First-principles data

## solid In(Me)3, 8 formula units per primitive cell of the P42/n molecular crystal
r2SCAN-D4//rev-vdW-DF2 results
remark: the same calculation in rev-vdW-DF2 missed its lab check on differences between like compounds; melting and decomposition are ignored; this method overstates metal-organics' vapor pressures, on average over tenfold; the crystal has an imaginary mode; a very soft mode may overstate the entropy and pressure
log10(p_vap/Pa) at -75 °C: -3.0
log10(p_vap/Pa) at -25 °C: 0.6
log10(p_vap/Pa) at 25 °C: 2.9
sublimation point at 1 Torr: 279 K

## solid In(acac)(Me)2, 2 formula units per primitive cell of the P-1 molecular crystal
r2SCAN-D4//rev-vdW-DF2 results
remark: the same calculation in rev-vdW-DF2 missed its lab check on differences between like compounds; melting and decomposition are ignored; this method overstates metal-organics' vapor pressures, on average over tenfold
log10(p_vap/Pa) at 0 °C: -0.8
log10(p_vap/Pa) at 25 °C: 0.7
log10(p_vap/Pa) at 50 °C: 1.9
log10(p_vap/Pa) at 100 °C: 3.8
sublimation point at 1 Torr: 328 K

## solid Zr(C6H10NO2)2(OtBu)2 (C6H10NO2 has SMILES CC([O-])=CC(=O)N(C)C), molecular crystal, space group C2/c, 2 formula units per primitive cell, hypothetical packing copied from the Ti analogue
r2SCAN+rVV10//rev-vdW-DF2 results
remark: the same calculation in rev-vdW-DF2 missed its lab check on differences between like compounds; melting and decomposition are ignored
log10(p_vap/Pa) at 25 °C: -5.9
log10(p_vap/Pa) at 75 °C: -1.9
log10(p_vap/Pa) at 125 °C: 1.0
log10(p_vap/Pa) at 175 °C: 3.3
sublimation point at 1 Torr: 420 K

## solid Ga(dmae)2Cl, molecular crystal, space group Pna21, 4 formula units per primitive cell, an ordered model of a disordered crystal
r2SCAN-D4//rev-vdW-DF2 results
remark: the same calculation in rev-vdW-DF2 missed its lab check on differences between like compounds; melting and decomposition are ignored; this method overstates metal-organics' vapor pressures, on average over tenfold
log10(p_vap/Pa) at 25 °C: -1.1
log10(p_vap/Pa) at 75 °C: 1.3
log10(p_vap/Pa) at 125 °C: 3.1
log10(p_vap/Pa) at 175 °C: 4.5
sublimation point at 1 Torr: 369 K

## solid Al(C3H9As)Br3 (C3H9As has SMILES C[As](C)C), hypothetical molecular crystal built by substitution into the Ga analogue's structure, P21/m, 2 f.u. per primitive cell
r2SCAN+rVV10//rev-vdW-DF2 results
remark: the same calculation in rev-vdW-DF2 missed its lab check on differences between like compounds; melting and decomposition are ignored
log10(p_vap/Pa) at 25 °C: -1.9
log10(p_vap/Pa) at 75 °C: 0.6
log10(p_vap/Pa) at 125 °C: 2.5
log10(p_vap/Pa) at 175 °C: 3.9
sublimation point at 1 Torr: 387 K

## solid Mg2(dmamp)2(acac)2, P-1 molecular crystal with 1 formula unit in the primitive unit cell
r2SCAN-D4//rev-vdW-DF2 results
remark: the same calculation in rev-vdW-DF2 missed its lab check on differences between like compounds; melting and decomposition are ignored; this method overstates metal-organics' vapor pressures, on average over tenfold
log10(p_vap/Pa) at 25 °C: -2.6
log10(p_vap/Pa) at 100 °C: 1.9
log10(p_vap/Pa) at 150 °C: 4.0
log10(p_vap/Pa) at 200 °C: 5.6
sublimation point at 1 Torr: 378 K

## solid Ga(C5H7O2)3, hypothetical molecular crystal built by substitution into the Al analogue's structure, P21/c, 4 f.u. per primitive cell
rev-vdW-DF2 results
remark: this method missed its lab check on differences between like compounds; melting and decomposition are ignored; this method overstates metal-organics' vapor pressures, on average over tenfold; a very soft mode may overstate the entropy and pressure; this functional's sublimation energies depend on the pseudopotentials
log10(p_vap/Pa) at 25 °C: -3.4
log10(p_vap/Pa) at 75 °C: 0.1
log10(p_vap/Pa) at 125 °C: 2.6
log10(p_vap/Pa) at 175 °C: 4.6
sublimation point at 1 Torr: 387 K

## bulk solid Fe(C5H5)2, 2 formula units per primitive cell of the P21/c molecular crystal
rev-vdW-DF2 results
remark: this method missed its lab check on differences between like compounds; melting and decomposition are ignored; this method overstates metal-organics' vapor pressures, on average over tenfold; this functional's sublimation energies depend on the pseudopotentials
log10(p_vap/Pa) at 0 °C: 0.0
log10(p_vap/Pa) at 25 °C: 1.2
log10(p_vap/Pa) at 50 °C: 2.1
log10(p_vap/Pa) at 100 °C: 3.7
sublimation point at 1 Torr: 323 K

## solid Ni(C6H9O2)2 (C6H9O2 has SMILES CC(=O)C(C)=C(C)[O-]), P-1 molecular crystal with 1 formula unit in the primitive unit cell
r2SCAN-D4//rev-vdW-DF2 results
remark: the same calculation in rev-vdW-DF2 missed its lab check on differences between like compounds; melting and decomposition are ignored; this method overstates metal-organics' vapor pressures, on average over tenfold; a free molecule has an imaginary mode
log10(p_vap/Pa) at 25 °C: -5.1
log10(p_vap/Pa) at 125 °C: 0.5
log10(p_vap/Pa) at 175 °C: 2.4
log10(p_vap/Pa) at 225 °C: 3.9
sublimation point at 1 Torr: 440 K

## bulk solid Mg(C5H5)2, hypothetical molecular crystal built by substitution into the Fe analogue's structure, P21/c, 2 f.u. per primitive cell
r2SCAN-D4//rev-vdW-DF2 results
remark: the same calculation in rev-vdW-DF2 missed its lab check on differences between like compounds; melting and decomposition are ignored; this method overstates metal-organics' vapor pressures, on average over tenfold; a very soft mode may overstate the entropy and pressure
log10(p_vap/Pa) at 0 °C: 1.1
log10(p_vap/Pa) at 25 °C: 2.2
log10(p_vap/Pa) at 50 °C: 3.1
log10(p_vap/Pa) at 100 °C: 4.6
sublimation point at 1 Torr: 296 K

## solid Cd2(S2CNEt2)4, molecular crystal, space group P21/c, 2 formula units per primitive cell
r2SCAN-D4//rev-vdW-DF2 results
remark: the same calculation in rev-vdW-DF2 missed its lab check on differences between like compounds; melting and decomposition are ignored; this method overstates metal-organics' vapor pressures, on average over tenfold
log10(p_vap/Pa) at 25 °C: -8.4
log10(p_vap/Pa) at 200 °C: 1.4
log10(p_vap/Pa) at 250 °C: 3.0
log10(p_vap/Pa) at 300 °C: 4.3
sublimation point at 1 Torr: 494 K

## solid TiCl4, molecular crystal, space group P21/c, 4 formula units per primitive cell
PBE0-D4//rev-vdW-DF2 results
remark: the same calculation in rev-vdW-DF2 missed its lab check on differences between like compounds; melting and decomposition are ignored
log10(p_vap/Pa) at -100 °C: -2.6
log10(p_vap/Pa) at -50 °C: 1.0
log10(p_vap/Pa) at 0 °C: 3.2
log10(p_vap/Pa) at 25 °C: 4.0
sublimation point at 1 Torr: 246 K

## bulk solid IrF6, molecular crystal, orthorhombic, sp. gr. Pnma, 4 f.u. per unit cell
r2SCAN-D4//rev-vdW-DF2 results
remark: the same calculation in rev-vdW-DF2 missed its lab check on differences between like compounds; melting and decomposition are ignored
log10(p_vap/Pa) at -150 °C: -4.2
log10(p_vap/Pa) at -100 °C: 0.8
log10(p_vap/Pa) at -50 °C: 3.6
log10(p_vap/Pa) at 25 °C: 5.9
sublimation point at 1 Torr: 193 K

## bulk solid Mn(CO)5Br, molecular crystal, orthorhombic, sp. gr. Pnma, 4 f.u. per unit cell
rev-vdW-DF2 results
remark: this method missed its lab check on differences between like compounds; melting and decomposition are ignored; this method overstates metal-organics' vapor pressures, on average over tenfold; this functional's sublimation energies depend on the pseudopotentials
log10(p_vap/Pa) at -25 °C: -0.1
log10(p_vap/Pa) at 25 °C: 2.5
log10(p_vap/Pa) at 75 °C: 4.4
sublimation point at 1 Torr: 289 K

## solid Ni(C6H14NO)2 (C6H14NO has SMILES CN(C)C(C)(C)C[O-]), molecular crystal, space group Pbca, Z = 4
r2SCAN-D4//rev-vdW-DF2 results
remark: the same calculation in rev-vdW-DF2 missed its lab check on differences between like compounds; melting and decomposition are ignored; this method overstates metal-organics' vapor pressures, on average over tenfold
log10(p_vap/Pa) at 25 °C: -3.5
log10(p_vap/Pa) at 125 °C: 1.5
log10(p_vap/Pa) at 175 °C: 3.1
log10(p_vap/Pa) at 225 °C: 4.5
sublimation point at 1 Torr: 416 K

## solid Ti(C5H4SiMe3)(C7H7) (C5H4SiMe3 has SMILES C[Si](C)(C)c1cc[cH-]c1, C7H7 has SMILES C1=CC=C[CH-]C=C1), hypothetical molecular crystal built by substitution into the Zr analogue's structure, P21/c, 4 f.u. per primitive cell
r2SCAN+rVV10//rev-vdW-DF2 results
remark: the same calculation in rev-vdW-DF2 missed its lab check on differences between like compounds; melting and decomposition are ignored
log10(p_vap/Pa) at 25 °C: -2.6
log10(p_vap/Pa) at 75 °C: 0.1
log10(p_vap/Pa) at 125 °C: 2.1
log10(p_vap/Pa) at 175 °C: 3.7
sublimation point at 1 Torr: 398 K